PBE0-D3(BJ) on r²SCAN+rVV10 geometries gives the reaction Si-O + HBr → Si-Br + H-O of one molecule with one Si-O bond in SiO2 (amorphous) (at the bond with the lowest transition state found) (remark: barely checked against measurements; a learned potential made the glass; probably about 0.2 eV too low, to judge by coupled cluster on molecules) a barrier to reaction from the molecule's energetically most favourable state beside the bond of 0.88 eV.
RPBE//r²SCAN+rVV10 predicts that the reaction H* + H* → H2(g) (recombinative desorption) at facing atoms of two dimer rows (Si-H and Si-H) on H-terminated Si(001)-(2×1) (2.36 nm² cell) (remark: r2SCAN+rVV10 missed its lab check on barriers) has an activation barrier of 2.43 eV and a reverse activation energy from the adsorbed products of 0.25 eV.
RPBE//r²SCAN+rVV10 predicts that the etch step (*GeH)(*Si)2SiH + HF(g) → (*GeH)(*Si)SiHF + *SiH (HF breaking the Si-Si back bond) on Si0.5Ge0.5(100)-(2×1), with one H on each dimer atom (at the Si that starts bonded to H at 1.49, Si at 2.35, Si at 2.36 and Ge at 2.46 Å, whose 2.36 Å bond breaks, 1.22 nm² cell) (remark: r2SCAN+rVV10 missed its lab check on barriers; one random arrangement of the alloy) has a reaction barrier measured from the adsorbed initial state of 1.64 eV, a saddle-point energy relative to the separated-reactant asymptote of 1.67 eV and a reverse barrier height of 1.87 eV.
r²SCAN+rVV10 predicts that the etch step SOCl2(g) → Cl (on 1 Si) + SOCl (on 1 N and 1 Si) (SOCl2 breaking its S-Cl bond) on pristine (0001) facet of β-phase Si3N4 (1.50 nm² cell) (remark: not checked against measurements; no saddle was found; the surface is metastable, as it has a lower form) has a reaction barrier relative to the initial structure of the pathway of 0.00 eV.